First-principles data

compound  symmetry  theory  remark  net moment [μB per atom]
ordered In₀.₂₅Al₀.₇₅Sb  Pmc2₁  r2SCAN meta-GGA  -  0.00
NaAg₃O₄  Pmmm  r2SCAN meta-GGA  -  0.00
Li₃Ag₉Te₂  P2₁/m  r2SCAN meta-GGA  -  0.00
PdB2O4  I-42d  r2SCAN+rVV10  -  0.00
NaZn₃AlS₅  P2₁2₁2₁  r2SCAN+rVV10  -  0.00
BiWSbO6  C2  r2SCAN meta-GGA  -  0.00
BaHgSe₂  Cmc2₁  r2SCAN meta-GGA  -  0.00
Be11PdSe12  P321  r2SCAN meta-GGA  -  0.00
TlNi₂GeO₃(AsO₄)  P31c  r2SCAN+U+rVV10  -  0.00
Ca₃La₂Co₆  R-3m  DFT (PBEsol)  the magnetic order is undecided  0.00
dicalcium diarsenate  P4₁2₁2  r2SCAN meta-GGA  -  0.00
Ta₂VO₃(AsO₄)₃  P2/c  r2SCAN+D4  -  0.00
Ru₇IrB₁₆  Imm2  r2SCAN meta-GGA  -  0.00
Fe₅Al₈  R-3m  r2SCAN meta-GGA  -  0.00
BeV₂O₆  P-1  r2SCAN+U  -  0.00
Rb2Na3InO4  Pnnm  r2SCAN+rVV10  -  0.00
Mn₃FeAl₂Ta₂N₈  Pc  r2SCAN meta-GGA  -  0.06
Bi₂BeV₂O₉  Cmc2₁  r2SCAN+rVV10  -  0.00
CsPt₅InTe₂  P4/mmm  r2SCAN meta-GGA  -  0.00
Ti₈Al₂Pb₃N₄  Pm  r2SCAN meta-GGA  -  0.00
CuZn2GaTe4  P2221  r2SCAN meta-GGA  -  0.00
ScRuSi  P-62m  DFT (PBEsol)  -  0.00
BaW3N6  P63/mcm  r2SCAN+rVV10  the magnetic order is undecided  0.23
KCo₄Ga₆  Cmmm  r2SCAN meta-GGA  -  0.00